Ti5Ga in Cmmm, +3% uniaxial strain along [001]; SevenNet-0 (machine-learned potential) (remark: doubtful: it relaxed to a cell whose proportions differ from the given one's by over 8%; without LO-TO splitting); maximum zone-center phonon frequency (no LO-TO splitting) 178 cm-1
SrMo2Si2C in P4/mmm; SOGGA11; bulk modulus K 127 GPa